Computed values

crystal & space group & functional & magnetization M [μB/atom] \\
\hline
ordered W$_{0.5}$Mo$_{0.5}$S$_2$ & Pnma & r²SCAN+rVV10 & 0.0 \\